Cl on O's site in amorphous InGaZnO4 (cooled at 270 K/ps), at an O site originally bonded to Ga at 1.90 Å, Ga at 2.04 Å, In at 2.12 Å, In at 2.30 Å by HISS (remark: a learned potential made the glass; not checked against measurements; one site in one model; includes a lasting rearrangement of the glass) → reaction energy of filling the O vacancy (negative if favourable) (from ½Cl2, charge 0 when empty and +1 when filled, Fermi level at the conduction band minimum) -1.71 eV, reaction energy of filling the O vacancy (negative if favourable) (from ½Cl2, charge +2 when empty and +1 when filled, Fermi level at the conduction band minimum) -0.85 eV
F on O's site in amorphous In-Zn oxide (In:Zn = 2:1), at an O site originally bonded to In at 2.07 Å, In at 2.15 Å, In at 2.23 Å, In at 2.52 Å by HSE06 (relaxed in HSE06) (remark: a learned potential made the glass; not checked against measurements; one site in one model) → reaction energy of filling the O vacancy (negative if favourable) (from ½F2, charge 0 when empty and +1 when filled, Fermi level at the conduction band minimum) -4.21 eV, reaction energy of filling the O vacancy (negative if favourable) (from ½F2, charge +2 when empty and +1 when filled, Fermi level at the conduction band minimum) -4.51 eV
Cl-for-O substitution in amorphous In-Ga oxide with 1 In to every 1 Ga, site average by HSE06 (relaxed in HSE06) (remark: a learned potential made the glass; not checked against measurements) → reaction energy of filling the O vacancy (negative if favourable) (from ½Cl2, charge +2 when empty and +1 when filled, Fermi level at the conduction band minimum) -1.83 eV
N-for-O substitution in amorphous Ga-Zn oxide with 1 Ga to every 2 Zn, first shell of the O site before the defect is introduced: Ga at 1.85 Å, Zn at 1.97, 2.02 and 2.12 Å by DD-PBE0 (remark: a learned potential made the glass; not checked against measurements, and a related check on crystals missed; one site in one model) → reaction energy of filling the O vacancy (negative if favourable) (from ½N2, charge 0 when empty and -1 when filled, Fermi level at the conduction band minimum) -0.14 eV, reaction energy of filling the O vacancy (negative if favourable) (from ½N2, charge +2 when empty and -1 when filled, Fermi level at the conduction band minimum) -1.82 eV
F on O's site in amorphous In-Ga-Zn oxide (In:Ga:Zn = 1:4:1), at an O site originally bonded to Ga at 1.83 Å, Ga at 1.87 Å, Ga at 1.97 Å by DD-PBE0 (remark: a learned potential made the glass; not checked against measurements; one site in one model) → reaction energy of filling the O vacancy (negative if favourable) (from ½F2, charge 0 when empty and +1 when filled, Fermi level at the conduction band minimum) -3.95 eV, reaction energy of filling the O vacancy (negative if favourable) (from ½F2, charge +2 when empty and +1 when filled, Fermi level at the conduction band minimum) -5.55 eV
N-for-O substitution in amorphous Ga-Zn oxide with 5 Ga to every 1 Zn, O site, d(Ga–O) = 1.83, 1.86, 1.93 Å in the defect-free cell by HSE06 (remark: a learned potential made the glass; not checked against measurements, and a related check on crystals missed; one site in one model; includes a lasting rearrangement of the glass) → reaction energy of filling the O vacancy (negative if favourable) (from ½N2, charge 0 when empty and -1 when filled, Fermi level at the conduction band minimum) -1.08 eV, reaction energy of filling the O vacancy (negative if favourable) (from ½N2, charge +2 when empty and -1 when filled, Fermi level at the conduction band minimum) -3.29 eV
F-for-O substitution in amorphous In-Ga oxide with 1 In to every 2 Ga, O position, pre-defect bond distances (Å): 1.85 (Ga), 2.12 (In), 2.19 (In), 2.21 (Ga) by HSE06 (relaxed in HSE06) (remark: a learned potential made the glass; not checked against measurements; one site in one model) → reaction energy of filling the O vacancy (negative if favourable) (from ½F2, charge 0 when empty and +1 when filled, Fermi level at the conduction band minimum) -3.97 eV, reaction energy of filling the O vacancy (negative if favourable) (from ½F2, charge +2 when empty and +1 when filled, Fermi level at the conduction band minimum) -4.90 eV
N-for-O substitution in amorphous In-Ga oxide with 3 In to every 1 Ga, O site originally coordinated by two Ga at 1.93 and 1.93 Å and one In at 2.13 Å by DD-PBE0 (remark: a learned potential made the glass; not checked against measurements, and a related check on crystals missed; one site in one model) → reaction energy of filling the O vacancy (negative if favourable) (from ½N2, charge 0 when empty and -1 when filled, Fermi level at the conduction band minimum) 0.45 eV, reaction energy of filling the O vacancy (negative if favourable) (from ½N2, charge +2 when empty and -1 when filled, Fermi level at the conduction band minimum) 0.92 eV